{"formula": "niobium disilicide", "sg": "#151", "case": "neutral Nb_Si, 27-atom host supercell", "xc": "r2SCAN+rVV10", "D(E) averaged from about 0.4 eV below to about 0.4 eV above EF [states/eV per atom]": 0.332}
{"formula": "In2Bi2Sb2Te9", "sg": "#12", "case": "sheet, 2 monolayers", "xc": "HSE06+D3(BJ)", "IP [eV]": 5.32}
{"formula": "ordered Ga0.75Al0.25P0.5Sb0.5", "sg": "#5", "xc": "HSE06", "calculated largest spacing between adjacent energy levels near the Fermi level [eV]": 1.625, "calculated HOMO-LUMO energy gap ΔEHL [eV]": 1.625}
{"formula": "TaSiC2", "sg": "Cm", "case": "(010) surface, 8.1 Å film", "xc": "r²SCAN", "D(E) averaged from about 0.2 eV below to about 0.2 eV above EF [states/eV per atom]": 0.368}
{"formula": "Co3Si7", "sg": "#229", "case": "Ga_Si (4-fold site), site fraction 1/28", "xc": "HSE06", "remark": "doubtful: it includes the strain energy of another functional's geometry", "substitution energy [eV]": -0.20}
{"formula": "Ru2ErSi2", "sg": "#139", "xc": "PBEsol", "D(E) averaged from about 0.2 eV below to about 0.2 eV above EF [states/eV per atom]": 1.935, "near-EF spin polarization [%]": -72.66, "highest spin magnetic moment among all atomic sites [μ_B]": 2.612, "lab value": "ordered moment = 6.6 μB (for Er)"}
{"formula": "AgK4Cl5", "sg": "#79", "case": "(1 0 0) facet, thickness t = 9.5 Å", "xc": "PBEsol+D3", "calculated bandgap energy [eV]": 3.20}
{"formula": "RhNaSe2", "sg": "#166", "xc": "PBEsol", "mean atomic volume [Å^3/atom]": 20.1}